Calculated properties

We ran DFT (r2SCAN) on magnesium sesquicarbide (Mg₂C₃) (#58) and found that its elastic tensor component C44 is 27.1 GPa, its elastic tensor component C55 is 40.0 GPa and its elastic tensor component C66 is 107 GPa.
When C₁₀H₁₀CdCl₄N₂ (#15) is calculated with r²SCAN+rVV10, the elastic tensor component C46 is -0.4 GPa.
When Ca₅Al₅Bi (#187) is calculated with DFT (r2SCAN), the elastic tensor component C11 is 81.7 GPa, the elastic tensor component C12 is 27.3 GPa, the elastic tensor component C13 is 21.6 GPa, the elastic tensor component C33 is 85.0 GPa and the elastic tensor component C44 is 19.6 GPa.
When K₂H₇P₃O₉ (#2) is calculated with DFT (r2SCAN), the elastic tensor component C24 is -1.2 GPa, the elastic tensor component C25 is -4.6 GPa, the elastic tensor component C26 is 2.8 GPa, the elastic tensor component C34 is -0.5 GPa, the elastic tensor component C35 is -4.9 GPa and the elastic tensor component C36 is 1.0 GPa.
When Ba₁₁In₆O₃ (#140) is calculated with DFT (r2SCAN), the elastic tensor component C11 is 60.2 GPa, the elastic tensor component C12 is 16.1 GPa, the elastic tensor component C13 is 21.0 GPa, the elastic tensor component C33 is 59.7 GPa, the elastic tensor component C44 is 18.5 GPa and the elastic tensor component C66 is 19.7 GPa.
When NiCu₅Zn (#8) is calculated with DFT (r2SCAN), the elastic tensor component C44 is 89.7 GPa, the elastic tensor component C55 is 51.4 GPa, the elastic tensor component C66 is 89.4 GPa, the elastic tensor component C15 is -35.6 GPa, the elastic tensor component C25 is 0.4 GPa and the elastic tensor component C35 is 35.3 GPa.
When Sc2SbSe (Pmma) is calculated with DFT (r2SCAN), the elastic tensor component C44 is 38.2 GPa, the elastic tensor component C55 is 66.1 GPa and the elastic tensor component C66 is 65.4 GPa.
When MnFeP₂ (#26) is calculated with DFT (r2SCAN), the elastic tensor component C11 is 233 GPa, the elastic tensor component C12 is 81.9 GPa, the elastic tensor component C13 is 65.2 GPa, the elastic tensor component C22 is 320 GPa, the elastic tensor component C23 is 86.1 GPa and the elastic tensor component C33 is 331 GPa.
When BaZn₂In₂ (#139) is calculated with DFT (r2SCAN), the elastic tensor component C11 is 86.5 GPa, the elastic tensor component C12 is 16.7 GPa, the elastic tensor component C13 is 35.5 GPa, the elastic tensor component C33 is 79.5 GPa, the elastic tensor component C44 is 39.8 GPa and the elastic tensor component C66 is 28.4 GPa.
When GaSiTe (#166) is calculated with r²SCAN+rVV10, the elastic tensor component C11 is 110 GPa, the elastic tensor component C12 is 28.1 GPa, the elastic tensor component C13 is 10.7 GPa, the elastic tensor component C33 is 41.4 GPa, the elastic tensor component C44 is 14.3 GPa and the elastic tensor component C14 is -1.4 GPa.
We ran DFT (r2SCAN) on BaZnZr₂N₄ (#63) and found that its elastic tensor component C44 is 89.6 GPa, its elastic tensor component C55 is 101 GPa and its elastic tensor component C66 is 33.7 GPa.
When Ba2FeV2O9 (P21/m) is calculated with r²SCAN+U, the elastic tensor component C44 is 23.9 GPa, the elastic tensor component C55 is 25.7 GPa, the elastic tensor component C66 is 29.2 GPa, the elastic tensor component C15 is 4.1 GPa, the elastic tensor component C25 is -8.1 GPa and the elastic tensor component C35 is 5.5 GPa.
We ran DFT (r2SCAN) on RhIrGe₄ (#15) and found that its elastic tensor component C46 is 0.0 GPa.
We ran r²SCAN+rVV10 on SrLa4Se5 (C2/m) and found that its elastic tensor component C11 is 100 GPa, its elastic tensor component C12 is 63.5 GPa, its elastic tensor component C13 is 42.7 GPa, its elastic tensor component C22 is 115 GPa, its elastic tensor component C23 is 28.2 GPa and its elastic tensor component C33 is 133 GPa.
When C₃H₆BiI₂NS₂ (#15) is calculated with r²SCAN+rVV10, the elastic tensor component C46 is 0.7 GPa.
When Ta₂ZnC (#194) is calculated with DFT (r2SCAN), the elastic tensor component C11 is 355 GPa, the elastic tensor component C12 is 159 GPa, the elastic tensor component C13 is 120 GPa, the elastic tensor component C33 is 283 GPa and the elastic tensor component C44 is 129 GPa.
We ran DFT (r2SCAN) on Fe3Al2Si3 (P-1) and found that its elastic tensor component C24 is 27.2 GPa, its elastic tensor component C25 is 10.0 GPa, its elastic tensor component C26 is -18.6 GPa, its elastic tensor component C34 is -1.4 GPa, its elastic tensor component C35 is -1.1 GPa and its elastic tensor component C36 is 10.5 GPa.
When Ba₅Ga₅Si (#187) is calculated with DFT (r2SCAN), the elastic tensor component C11 is 56.9 GPa, the elastic tensor component C12 is 12.3 GPa, the elastic tensor component C13 is 24.2 GPa, the elastic tensor component C33 is 66.9 GPa and the elastic tensor component C44 is 19.7 GPa.
When SrMg2Au4 (I4/mmm) is calculated with DFT (r2SCAN), the elastic tensor component C11 is 138 GPa, the elastic tensor component C12 is 75.3 GPa, the elastic tensor component C13 is 41.3 GPa, the elastic tensor component C33 is 127 GPa, the elastic tensor component C44 is 21.8 GPa and the elastic tensor component C66 is 26.8 GPa.
When TaMo2Se4S2 (R3m) is calculated with r²SCAN+rVV10, the elastic tensor component C11 is 193 GPa, the elastic tensor component C12 is 54.2 GPa, the elastic tensor component C13 is 10.9 GPa, the elastic tensor component C33 is 50.5 GPa, the elastic tensor component C44 is 13.6 GPa and the elastic tensor component C14 is 1.0 GPa.
When La₄PtPSe₂ (#10) is calculated with r²SCAN+rVV10, the elastic tensor component C44 is 41.6 GPa, the elastic tensor component C55 is 28.6 GPa, the elastic tensor component C66 is 32.1 GPa, the elastic tensor component C15 is 5.8 GPa, the elastic tensor component C25 is 6.7 GPa and the elastic tensor component C35 is 6.6 GPa.
When Hf2ZrAu4Sn4 (I-42m) is calculated with DFT (r2SCAN), the elastic tensor component C11 is 147 GPa, the elastic tensor component C12 is 88.3 GPa, the elastic tensor component C13 is 83.8 GPa, the elastic tensor component C33 is 143 GPa, the elastic tensor component C44 is 53.3 GPa and the elastic tensor component C66 is 57.6 GPa.
When C22H42 (P-1) is calculated with r²SCAN+rVV10, the elastic tensor component C45 is 3.4 GPa, the elastic tensor component C46 is 2.9 GPa and the elastic tensor component C56 is 1.1 GPa.
When Rb₂(C₆HO₄Cl₂)₂(C₆H₂O₄Cl₂)·6H₂O (#2) is calculated with r²SCAN+rVV10, the elastic tensor component C11 is 48.3 GPa, the elastic tensor component C12 is 16.6 GPa, the elastic tensor component C13 is 10.8 GPa, the elastic tensor component C22 is 61.6 GPa, the elastic tensor component C23 is 9.2 GPa and the elastic tensor component C33 is 30.8 GPa.
When Ba₃LaAg₄ (#6) is calculated with DFT (r2SCAN), the elastic tensor component C44 is 12.5 GPa, the elastic tensor component C55 is 11.3 GPa, the elastic tensor component C66 is 13.9 GPa, the elastic tensor component C15 is 0.8 GPa, the elastic tensor component C25 is 1.5 GPa and the elastic tensor component C35 is 0.3 GPa.
When Mo₂AsP (#44) is calculated with DFT (r2SCAN), the elastic tensor component C44 is 72.8 GPa, the elastic tensor component C55 is 120 GPa and the elastic tensor component C66 is 169 GPa.
When BaCuTe₂ (#129) is calculated with r²SCAN+rVV10, the elastic tensor component C11 is 61.8 GPa, the elastic tensor component C12 is 47.8 GPa, the elastic tensor component C13 is 20.5 GPa, the elastic tensor component C33 is 70.9 GPa, the elastic tensor component C44 is 14.2 GPa and the elastic tensor component C66 is 24.5 GPa.
When C₁₀H₃Br₂Cl₂IN₂ (#1) is calculated with r²SCAN+rVV10, the elastic tensor component C45 is 0.4 GPa, the elastic tensor component C46 is 0.8 GPa and the elastic tensor component C56 is 0.4 GPa.
When Ba₃Sr₂CaO₆ (#12) is calculated with DFT (r2SCAN), the elastic tensor component C11 is 142 GPa, the elastic tensor component C12 is 53.4 GPa, the elastic tensor component C13 is 54.9 GPa, the elastic tensor component C22 is 142 GPa, the elastic tensor component C23 is 54.9 GPa and the elastic tensor component C33 is 153 GPa.
When La3Ir2B2N3 (I4/mmm) is calculated with DFT (r2SCAN), the elastic tensor component C11 is 241 GPa, the elastic tensor component C12 is 134 GPa, the elastic tensor component C13 is 134 GPa, the elastic tensor component C33 is 301 GPa, the elastic tensor component C44 is 75.7 GPa and the elastic tensor component C66 is 107 GPa.
We ran DFT (r2SCAN) on Sr₂IrPdGa₄ (#38) and found that its elastic tensor component C11 is 91.7 GPa, its elastic tensor component C12 is 72.7 GPa, its elastic tensor component C13 is 34.2 GPa, its elastic tensor component C22 is 128 GPa, its elastic tensor component C23 is 32.1 GPa and its elastic tensor component C33 is 80.6 GPa.
We ran DFT (r2SCAN) on Y₃AgAl₃Sn₂ (#189) and found that its elastic tensor component C11 is 114 GPa, its elastic tensor component C12 is 56.6 GPa, its elastic tensor component C13 is 53.6 GPa, its elastic tensor component C33 is 142 GPa and its elastic tensor component C44 is 59.9 GPa.